Q: What does HSE06 give for a neutral Si-on-Co antisite (next to 2 Hf and 6 Si) in Hf3Co2Ni2Si5 (space group Pmm2) (24-atom cell)?
A: The near-Fermi-level density of states (DOS, window half-width ≈ 0.4 eV) is 0.178 states/eV per atom.

Task: estimate the HSE06 result for Mg3ZnAl3 (space group P63/m) (remark: doubtful).
Answer: near-Fermi-level density of states (DOS, window half-width ≈ 0.4 eV) 0.326 states/eV per atom

Task: estimate the PBEsol result for Y substituting for In (Y(In)) (11-fold site) in Pd2In3 (space group P-3m1, trigonal) (1 of 18 replaced).
Answer: near-Fermi-level density of states (DOS, window half-width ≈ 0.4 eV) 0.306 states/eV per atom

Q: What does r²SCAN give for FeCo2PtNi4 (space group P4/mmm, tetragonal)?
A: The near-Fermi-level density of states (DOS, window half-width ≈ 0.4 eV) is 0.725 states/eV per atom, the spin polarization near the Fermi level is -63.02 % and the highest spin magnetic moment among all atomic sites is 3.150 Bohr magnetons.

Q: What does HSE06 give for Ga substituting for Co (Ga(Co)) (next to 4 Al and 4 Hf) in HfCo3Al2 (space group P-3m1, trigonal) (1 of 18 replaced)?
A: The near-Fermi-level density of states (DOS, window half-width ≈ 0.4 eV) is 0.268 states/eV per atom, the spin polarization near the Fermi level is 4.24 %, the total spin moment per cell is 12.33 Bohr magnetons and the highest spin magnetic moment among all atomic sites is 1.325 Bohr magnetons.

Q: What does r2SCAN+rVV10 give for Fe substituting for Ir (Fe(Ir)) in Ti3IrO (space group I4/mcm, tetragonal) (1 of 8 replaced)?
A: The near-Fermi-level density of states (DOS, window half-width ≈ 0.4 eV) is 0.676 states/eV per atom.

Task: estimate the PBEsol result for Sc substituting for Sr (Sc(Sr)) (4-fold site) in Sr9CaSi6 (space group C2/m, monoclinic) (1 of 18 replaced).
Answer: near-Fermi-level density of states (DOS, window half-width ≈ 0.4 eV) 0.421 states/eV per atom

Q: What does LAK give for a neutral Nb antisite on the Mo site (Nb(Mo)) in Nb4MoCN4 (space group P3m1, trigonal) (periodic cell with 40 atoms)?
A: The near-Fermi-level density of states (DOS, window half-width ≈ 0.4 eV) is 0.180 states/eV per atom.

Q: What does HSE06 give for Mo substituting for vanadium (Mo(V)) (next to 4 Al and 8 V) in V5Al3 (space group C2/m, monoclinic) (1 of 20 replaced)?
A: The near-Fermi-level density of states (DOS, window half-width ≈ 0.4 eV) is 0.495 states/eV per atom.

Task: estimate the r²SCAN result for a neutral Al monovacancy (V(Al)) (site 2 of 4) in Ca3LaAl8 (space group R3m, rhombohedral) (periodic cell with 48 atoms).
Answer: near-Fermi-level density of states (DOS, window half-width ≈ 0.4 eV) 0.483 states/eV per atom

Task: estimate the r2SCAN+SOC result for neutral interstitial H (H(i)) in Ta3Nb5As3P5 (space group Cm, monoclinic) (periodic cell with 32 atoms).
Answer: near-Fermi-level density of states (DOS, window half-width ≈ 0.4 eV) 0.252 states/eV per atom

Task: estimate the PBEsol result for Pb substituting for Sb in Sc4CSb2 (space group I4/mmm) (1 in 10).
Answer: near-Fermi-level density of states (DOS, window half-width ≈ 0.4 eV) 0.708 states/eV per atom